DFT results

crystal  case  theory  new Si-Ge bond length in the product [Å]  new Br-Ge bond length in the product [Å]
clean Ge(111)-2×2 with adatoms  reaction SiH2Br2(g) → SiH2Br* + Br* (dissociative adsorption; SiH2Br goes to the Ge rest atom and Br to the Ge adatom) at an adatom and the nearest rest atom (bare Ge and bare Ge), 1.66 nm² cell  r2SCAN+rVV10  2.38  2.36